Computed values

TeSe<sub>5</sub>(100) surface (C2), slab thickness = 10.5 Å; GGA-PBEsol; EA 5.0 eV
AlZr<sub>3</sub>N, (110)-oriented film, roughly 10 angstroms thick; HSE; theoretical band gap E<sub>g</sub> 0.0 eV
Sn<sub>4</sub>AuPd<sub>2</sub>(0001) surface (R-3m), slab thickness = 9.2 Å; GGA-PBEsol; average DOS within approximately ±0.2 eV of the Fermi level 0.646 states/eV per atom
elpasolite CrNaK<sub>2</sub>F<sub>6</sub>; r²SCAN+rVV10; maximum local spin moment 2.533 Bohr magnetons